DFT results

* a free-standing (-111) film of 6 cation layers cut from monoclinic (P21/c) Hf0.5Zr0.5O2, Hf and Zr in alternate planes, bare, doped with 1 N for O and 1 F for O per 44 Å² cell, dopants in the middle layers: r2SCAN+rVV10 (remark: not checked against measurements) distance between the closest pair of F and N atoms 3.98 angstrom, mean bond-vector change far from the dopant atoms 0.02 angstrom